Within DFT-HSE06, a Ni-on-Co substitution (Ni_Co) in CoSi₄ [P3₁21, trigonal] (1 in 6) is found to have a density of states within about 0.4 eV of the Fermi level of 0.175 states/eV per atom. Within DFT-PBEsol, the neutral As self-interstitial (Asᵢ) in Ga₄In₄As₃Sb₅ [Pmm2, orthorhombic] (32-atom cell, from the pure elements) is found to have a formation energy of 1.93 eV. A neutral Li interstitial (Liᵢ) in IrRbPoO₆ [P312, trigonal] (27-atom cell) was studied in DFT-r2SCAN, where its largest shift of a host atom equals 0.159 Å. Within DFT-PBEsol, a neutral O vacancy (next to 3 Ge and 1 Mg) in Mg4Sn3Ge3O16 [P3m1] (26-atom cell, from the pure elements) is found to have a formation energy of 4.96 eV. The (111) surface of Ba2MgH6 [Fm-3m] (18.4 Å film) was studied in DFT-HSE06, where its computed smallest direct gap equals 3.562 eV. Within DFT-PBEsol, a neutral Si-on-Co antisite defect (Si_Co) in CoFe₃Si₄ [R3, rhombohedral] (32-atom cell, from the pure elements) is found to have a formation energy of 1.67 eV. Within HISS+SOC, an AgLaCaTe₃(010) slab [P2₁/m, monoclinic] (6.5 Å film) is found to have a computed band gap of 1.36 eV. NiRh₃ [Pm3̄m, cubic] was studied in DFT-HSE06, where its density of states within about 0.2 eV of the Fermi level equals 0.678 states/eV per atom, its spin polarisation near the Fermi level equals -31.56 % and its largest spin moment on one atom equals 1.159 μB. Within MACE-MPA-0 (machine-learned potential), AlIr₃NbSi [I4/mmm, tetragonal] is found to have a volume of 14.2 Å³ per atom. Within r2SCAN+D3(BJ), SrCu2O3 [Cmmm] is found to have a density of states within about 0.4 eV of the Fermi level of 0.304 states/eV per atom. a FeV₃Nb₂(101̄0) slab [P6₃/mmc, hexagonal] (12.9 Å film) was studied in DFT-PBEsol, where its surface energy equals 2.96 J/m². Nb₂Zr₃Ge₃ [P6₃/mcm, hexagonal] was studied in DFT-r2SCAN, where its lattice constant a equals 7.943 Å and its lattice constant c equals 5.448 Å. Within DFT-r2SCAN, the (10-10) surface of U4ReOsAl6 [P-3m1] (9.0 Å film) (remark: doubtful: it includes the strain energy of another functional's geometry) is found to have a surface energy of 1.85 J/m². Within B1WC, BiInO3 [Pnma] is found to have a computed widest gap near the Fermi level of 3.617 eV and a computed gap between filled and empty levels of 3.617 eV. an Al₄RhY₂Ge₂(100) slab [I4/mmm, tetragonal] (6.2 Å film) was studied in N12, where its work function equals 3.77 eV. A neutral vacant Se site (Va_Se) (next to 3 Cd and 1 Hg) in HgCdSSe [Cm, monoclinic] (32-atom cell, from the pure elements) was studied in DFT-PBEsol, where its formation energy equals 1.99 eV.